Calculations on YNbSe4 [C2/c] with r2SCAN meta-GGA yield a unit-cell edge length a of 8.159 Å, a cell parameter along the b axis of 14.15 Å, a cell length c of 6.439 Å, a density of 5.531 g/cm3, an average nearest-neighbor distance of 2.577 Å and an angle between the a and c axes of the conventional cell of 126.5 degrees.
Calculations on Y_Ta (site 1 of 2) in SrTa4O11 [P6322] (1-in-8 replacement) with r2SCAN meta-GGA yield a unit-cell edge length a of 6.422 Å, a cell length c of 12.47 Å, a mean distance between the dopant and its 6 nearest neighbours of 2.267 Å and a relative variation of the volume per atom of 6.083 %.